Computed values

cubic V-Mn-Fe-Mg compound VMnFeMg (space group F-43m) by PBEsol (remark: doubtful) -> heat of formation 0.17 eV atom⁻¹
cubic Hf-Fe-Zn compound HfFeZn4 (space group F-43m) by SevenNet-l3i5 (machine-learned potential) -> heat of formation -0.10 eV atom⁻¹
Ge3SiC4 (space group P-6m2) by RPA@r²SCAN -> heat of formation 0.62 eV atom⁻¹
orthorhombic Au-Co-Ga compound Au4CoGa (space group Cmmm) by MACE-MPA-0 (machine-learned potential) -> heat of formation 0.02 eV atom⁻¹
tetragonal Ni-Cd-Al compound Ni3CdAl2 (space group P4/mmm) by vdW-DF-C09 (remark: doubtful: it includes the strain energy of another functional's geometry) -> heat of formation -0.44 eV atom⁻¹
orthorhombic CoPtNi2Si5 (cobalt platinum nickel silicide) (space group Imm2) by HSE06 (remark: doubtful: it includes the strain energy of another functional's geometry) -> heat of formation -0.33 eV atom⁻¹
monoclinic Ca6SiGe5 (space group C2) by GAM -> heat of formation -0.25 eV atom⁻¹
Hf4Ga2GeC (space group P-3m1) by rMS-RPBEl (remark: doubtful: it includes the strain energy of another functional's geometry) -> heat of formation -0.54 eV atom⁻¹
orthorhombic PbHg3S2Se2 (space group Pmm2), Amm2 site ordering by LDA (remark: doubtful: it includes the strain energy of another functional's geometry) -> heat of formation -0.27 eV atom⁻¹
CoN (space group F-43m) by rSCAN (remark: doubtful: it includes the strain energy of another functional's geometry) -> heat of formation 0.14 eV atom⁻¹
orthorhombic Sr4Ti4O11 (strontium titanium oxide) (space group Amm2) by MACE-MPA-0 (machine-learned potential) -> heat of formation -3.18 eV atom⁻¹
orthorhombic Nb-Co-Al compound Nb2CoAl3 (space group Cmmm) by LDA -> heat of formation -0.30 eV atom⁻¹